{"compound": "In₂AlAsSb₂", "space_group": "Pm", "system": "neutral Al_As defect (next to 2 Al and 2 In), 24-atom supercell, elemental reference states", "method": "PET-OMat-S (machine-learned potential)", "formation energy [eV]": 2.0}
{"compound": "Pt₂Al₃", "space_group": "P3̄m1", "system": "neutral Pt_Al defect (11-fold site), 45-atom host supercell, Pt-rich regime", "method": "vdW-DF2", "formation energy [eV]": -0.5}
{"compound": "SrMg₆Sn₂", "space_group": "P4/mmm", "system": "neutral V_Mg defect (site 3 of 3), 36-atom supercell, elemental reference states", "method": "PET-OMat-S (machine-learned potential)", "formation energy [eV]": 0.7}
{"compound": "In₂NAs", "space_group": "Pmc2₁", "system": "neutral V_In defect (site 1 of 2), 32-atom supercell, elemental reference states", "method": "WC", "remark": "doubtful: it includes the strain energy of another functional's geometry", "formation energy [eV]": 3.3}
{"compound": "Mo₂CuAl₉", "space_group": "P312", "system": "neutral Cu_Mo defect (next to 12 Al), 36-atom supercell, elemental reference states", "method": "r2SCAN+rVV10", "formation energy [eV]": 1.6}
{"compound": "MgY₂SiO₆", "space_group": "R3̄", "system": "neutral Mg_Y defect, 40-atom supercell, elemental reference states", "method": "DFT-HSE06", "remark": "doubtful: it includes the strain energy of another functional's geometry", "formation energy [eV]": 6.2}
{"compound": "Ta₄NbVN₆", "space_group": "P6̄", "system": "neutral vanadium-on-tantalum antisite defect (site 1 of 3), 36-atom supercell, elemental reference states", "method": "DFT-r2SCAN", "formation energy [eV]": 0.4}
{"compound": "MgCd₅S₄Te₂", "space_group": "P3m1", "system": "neutral V_Te defect (next to 1 Cd and 3 Mg), 36-atom supercell, elemental reference states", "method": "DFT-PBEsol", "formation energy [eV]": 2.4}
{"compound": "LaGe₃", "space_group": "R3̄m", "system": "neutral V_La defect (site 2 of 2), 48-atom host supercell, Ge-rich regime", "method": "WC", "remark": "doubtful: it includes the strain energy of another functional's geometry", "formation energy [eV]": 0.9}
{"compound": "Hg₂Zn₄S₅Se", "space_group": "P3m1", "system": "neutral S_Hg defect (site 1 of 2), 36-atom supercell, elemental reference states", "method": "DFT (LDA)", "remark": "doubtful: it includes the strain energy of another functional's geometry", "formation energy [eV]": 1.7}
{"compound": "Zr₂PtGa₂", "space_group": "P4/mbm", "system": "neutral V_Pt defect, 30-atom supercell, elemental reference states", "method": "MS1", "remark": "doubtful: it includes the strain energy of another functional's geometry", "formation energy [eV]": 4.2}
{"compound": "ordered Sn₀.₇₅Si₀.₂₅O₂", "space_group": "Immm", "system": "neutral V_Sn defect (site 1 of 2), 36-atom supercell, elemental reference states", "method": "DFT-PBEsol", "formation energy [eV]": 11.3}